{"compound": "H-terminated Si0.5Ge0.5(100)-(2×1) (one H per dimer atom)", "system": "band of the bend of SiH bonded to three Ge (one mode per cell), 1.2 nm² cell", "method": "DFT (PBEsol)", "remark": "not checked against measurements; one random arrangement of the alloy", "IR intensity per cell with the field normal to the surface [km/mol]": 0.1}
{"compound": "Co(0001) (clean)", "system": "band of the C-H stretch of CH bonded to two C (2 modes per cell) at the reacting site after the step aniline → NHPh* + H* (aniline dissociates at a bond to H), 0.8 nm² cell", "method": "r2SCAN+rVV10", "remark": "not checked against measurements; the product may have lower forms", "IR intensity per cell with the field normal to the surface [km/mol]": 0.0}
{"compound": "Q³ α-cristobalite SiO2(101) surface (4.9 SiOH nm⁻²)", "system": "band of the antisymmetric Hf-N stretch of N bonded to two C and Hf (mixed with the rock of CH3 bonded to N; symmetric N-C stretch of CH3 bonded to N; one mode per cell) at the reacting site after the step Mg-O-H* + Hf(NMe2)4 → Mg-O-Hf(NMe2)3* + HNMe2 (earlier: MgCp2 binds at O-H and loses Cp as CpH, then H2O replaces the grafted group's Cp with OH, releasing CpH), 1.6 nm² cell", "method": "r2SCAN+rVV10", "remark": "not checked against measurements; the product may have lower forms", "IR intensity per cell with the field normal to the surface [km/mol]": 4.5}
{"compound": "bare Mo(110)", "system": "band of the symmetric stretch of H bonded to Mo and Si (mixed with the antisymmetric stretch of H bonded to Mo and Si; one mode per cell) at the reacting site before the step SiH2* → SiH* + H* (earlier: SiH4 dissociates at its bond to H, then the fragment gives H to the face), 1.1 nm² cell", "method": "rev-vdW-DF2", "remark": "not checked against measurements", "IR intensity per cell with the field normal to the surface [km/mol]": 9.0}
{"compound": "Ru(0001) (clean)", "system": "band of the symmetric Si-C stretch of CH3 bonded to Ru and Si (one mode per cell) at the reacting site after the step SiHMe3 → SiMe3* + H*, 1.0 nm² cell", "method": "r2SCAN+rVV10", "remark": "not checked against measurements; the product may have lower forms", "IR intensity per cell with the field normal to the surface [km/mol]": 0.7}
{"compound": "OH-terminated amorphous InGaZnO4 (6.9 OH nm⁻²)", "system": "band of the O-H stretch of OH bonded to Ga (one mode per cell) at the reacting site before the step O-Si(SiCl3)Cl2* + H2O → O-Si(SiCl3)Cl(OH)* + HCl (earlier: Si2Cl6 binds at O-H and loses Cl as HCl; SiCl3 = trichlorosilyl), 1.2 nm² cell", "method": "rev-vdW-DF2", "remark": "not checked against measurements; one small patch, and a learned potential made the glass", "IR intensity per cell with the field normal to the surface [km/mol]": 3.0}
{"compound": "a-Si3N4 surface model with NH2 and NH terminations (areal densities of 4.3 and 4.3 nm⁻², respectively)", "system": "band of the rock of CH3 bonded to N (mixed with the antisymmetric deformation of CH3 bonded to N; the highest in wavenumber of 4 such; 2 modes per cell) at the reacting site after the step N-H* + Hf(NMe2)4 → N-Hf(NMe2)3* + HNMe2, 1.2 nm² cell", "method": "DFT (PBEsol)", "remark": "not checked against measurements; one small patch, and a learned potential made the glass; the product may have lower forms", "IR intensity per cell with the field normal to the surface [km/mol]": 22}
{"compound": "otherwise hydrogen-covered silicon (110) face", "system": "band of the bend of SiH bonded to three Si (4 modes per cell) beside the reacting site before the step SiH2Cl2(g) → SiH2Cl* + Cl* (at two bonded surface atoms (bare Si and bare Si)), 1.3 nm² cell", "method": "r2SCAN+rVV10", "remark": "not checked against measurements", "IR intensity per cell with the field normal to the surface [km/mol]": 2.3}
{"compound": "clean Ge(001)-2×1", "system": "band of the rock of PH2 bonded to Ge (one mode per cell) at the reacting site after the step PH3(g) → PH2* + H* (at the two atoms of one dimer (bare Ge and bare Ge)), 2.6 nm² cell", "method": "DFT (PBEsol)", "remark": "not checked against measurements; the product may have lower forms", "IR intensity per cell with the field normal to the surface [km/mol]": 1.4}
{"compound": "hydroxylated m-HfO2(-111) surface (OH coverage: 2.3 nm⁻² terminal, 2.3 nm⁻² bridging)", "system": "band of the rock of CH3 bonded to C (mixed with the twist of CH2 bonded to C and S; rock of CH2 bonded to C and S; one mode per cell) at the reacting site after the step OH* + EtSH → SEt* + H2O, 1.3 nm² cell", "method": "rev-vdW-DF2", "remark": "not checked against measurements; the product may have lower forms", "IR intensity per cell with the field normal to the surface [km/mol]": 0.4}
{"compound": "hydroxylated α-Al2O3(0001) surface with 15.3 bridging OH groups per nm²", "system": "band of the O-H stretch of hydrogen-bonded OH bonded to two Al (the lower in wavenumber of 2 such; 2 modes per cell) at the reacting site before the step O-SiMe3* + TiCl4 → O-TiCl3* + SiMe3Cl (earlier: SiMe3(NMe2) binds at O-H and loses NMe2 as HNMe2), 1.4 nm² cell", "method": "DFT (PBEsol)", "remark": "not checked against measurements; rough, from few k-points", "integrated IR absorption intensity per cell, summed over both in-plane polarisations [km/mol]": 1400}
{"compound": "Ir(111) (clean)", "system": "band of the rock of CH3 bonded to Si (the highest in wavenumber of 3 such; 3 modes per cell) at the reacting site before the step Cl* + SiMe3* → SiMe3Cl (earlier: SiMe3Cl dissociates at its bond to Cl), 1.0 nm² cell", "method": "r2SCAN+rVV10", "remark": "not checked against measurements", "IR intensity per cell with the field normal to the surface [km/mol]": 62}